We ran DFT-PBE on a MnP-type zirconium monotelluride(100) slab (film thickness 11.1 Å) and found that its surface formation energy is 1.3 J m-2.

When the (100) surface of MnP-type MoAs in Pnma (9.1 Å film) is calculated with SevenNet-l3i5 (machine-learned potential), the surface formation energy is 1.8 J m-2.

We ran DFT-PBE on a rocksalt hafnium(III) nitride(001) slab in Fm-3m (film thickness 15.9 Å) and found that its surface formation energy is 1.5 J m-2.

We ran PET-OMat-S (machine-learned potential) on the (11-20) surface of TaAl in R-3m (7.3 Å film) and found that its surface formation energy is 1.8 J m-2.

We ran PET-MAD-S 1.6 (machine-learned potential) on the (10-10) facet of Sn$_{2}$PbS$_{3}$ (tin lead sulfide) in P-3m1 (film thickness 14.5 Å) and found that its surface formation energy is 0.2 J m-2.

When the (001) facet of HfSnO$_{4}$ (hafnium tin oxide) in P2$_{1}$/m (film thickness 13.6 Å) is calculated with PET-OMat-S+D3(BJ) (machine-learned potential), the surface formation energy is 1.5 J m-2.

We ran PBEsol+D3 on an ordered Ga$_{0.4}$Al$_{0.6}$As$_{0.2}$Sb$_{0.8}$(11-20) slab in R3m (film thickness 6.4 Å) (remark: doubtful: it includes the strain energy of another functional's geometry) and found that its surface formation energy is 0.8 J m-2.

We ran PW91 on the (110) facet of Mg-Pb compound MgPb in P4/mmm (film thickness 15.7 Å) (remark: doubtful: it includes the strain energy of another functional's geometry) and found that its surface formation energy is 0.4 J m-2.

We ran PET-OMat-S (machine-learned potential) on the (100) facet of RuCoSi$_{2}$ (ruthenium cobalt silicide) in P2$_{1}$ (film thickness 9.1 Å) and found that its surface formation energy is 2.4 J m-2.

When the (100) surface of AgAl5 in C2/m (21.0 Å film) is calculated with MACE-MPA-0 (machine-learned potential), the surface formation energy is 0.7 J m-2.

We ran BLYP on the (001) surface of AlW2 in Fmmm (19.6 Å film) (remark: doubtful: it includes the strain energy of another functional's geometry) and found that its surface formation energy is 2.8 J m-2.

We ran PET-OMat-S (machine-learned potential) on the (11-20) surface of NiCuIn in P3m1 (6.5 Å film) and found that its surface formation energy is 1.0 J m-2.

We ran SevenNet-l3i5 (machine-learned potential) on a GeSb$_{2}$Se$_{2}$Te$_{2}$(10-11) slab in R-3m (film thickness 10.6 Å) and found that its surface formation energy is 0.1 J m-2.

We ran MEAM (force field) on the (100) surface of Co2Cu in I4/mmm (6.4 Å film) and found that its surface formation energy is 1.9 J m-2.

When the (10-10) facet of Pd-Au compound PdAu in R-3m (film thickness 6.5 Å) is calculated with PET-OMAD-S (machine-learned potential), the surface formation energy is 1.5 J m-2.

We ran DFT-r2SCAN on the (100) facet of LaScGe (lanthanum scandium germanide) in I4/mmm (film thickness 6.5 Å) and found that its surface formation energy is 1.2 J m-2.

We ran MACE-MPA-0 (machine-learned potential) on the (010) facet of HfPtSi$_{2}$ (hafnium platinum silicide) in Pmc2$_{1}$ (film thickness 13.6 Å) and found that its surface formation energy is 2.3 J m-2.

We ran MACE-MPA-0+D3(BJ) (machine-learned potential) on a PbSiO$_{4}$(100) slab in Pmn2$_{1}$ (film thickness 7.5 Å) and found that its surface formation energy is 0.7 J m-2.

When the (11-20) surface of SnGeSeTe in R3m (8.4 Å film) is calculated with DFT (LDA) (remark: doubtful: it includes the strain energy of another functional's geometry), the surface formation energy is 0.5 J m-2.

When a CuPt-ordered GaP$_{0.5}$As$_{0.5}$(11-20) slab (film thickness 5.8 Å) is calculated with SevenNet-0+D3(BJ) (machine-learned potential), the surface formation energy is 0.9 J m-2.

We ran PBE+D3(BJ) on an ordered Hg$_{0.8}$Cd$_{0.2}$Se$_{0.2}$Te$_{0.8}$(11-20) slab in R3m (film thickness 6.8 Å) (remark: doubtful: it includes the strain energy of another functional's geometry) and found that its surface formation energy is 0.4 J m-2.

We ran optB88-vdW on the (100) surface of orthorhombic PtSi in Pnma (5.6 Å film) (remark: doubtful: it includes the strain energy of another functional's geometry) and found that its surface formation energy is 1.6 J m-2.

When the (010) facet of Nb-W-Mo compound NbW$_{2}$Mo$_{2}$ in Fmmm (film thickness 6.7 Å) is calculated with DFT-PBEsol, the surface formation energy is 3.3 J m-2.

When the (001) surface of rock-salt ZrN in Fm-3m (9.2 Å film) is calculated with DFT-PBE, the surface formation energy is 1.4 J m-2.

When the (100) surface of KMgAs in P4/nmm (9.2 Å film) is calculated with PET-OMat-S+D3(BJ) (machine-learned potential), the surface formation energy is 0.7 J m-2.

When a CsCl-type ScRu(110) slab (film thickness 13.6 Å) is calculated with DFT-PBE, the surface formation energy is 1.8 J m-2.

We ran DFT-PBEsol on the (11-20) facet of Ru-Ir compound RuIr in P-6m2 (film thickness 6.8 Å) and found that its surface formation energy is 3.7 J m-2.

When the (11-20) surface of Al5As4Sb in R3m (6.1 Å film) is calculated with PET-OMAD-S (machine-learned potential), the surface formation energy is 0.7 J m-2.

When an ordered Ga$_{0.25}$Al$_{0.75}$N(11-20) slab in R-3m (film thickness 5.8 Å) is calculated with DFT-PBE, the surface formation energy is 2.5 J m-2.

We ran DFT-PBEsol on the (010) facet of TaWSi$_{4}$ (tantalum tungsten silicide) in Cmmm (film thickness 15.9 Å) and found that its surface formation energy is 2.5 J m-2.

We ran WC on an α-germanium(II) telluride(11-20) slab (film thickness 12.7 Å) (remark: doubtful: it includes the strain energy of another functional's geometry) and found that its surface formation energy is 0.4 J m-2.

We ran DFT (LDA) on an ordered PbSe$_{0.5}$Te$_{0.5}$(110) slab in P4mm (film thickness 12.7 Å) (remark: doubtful: it includes the strain energy of another functional's geometry) and found that its surface formation energy is 0.2 J m-2.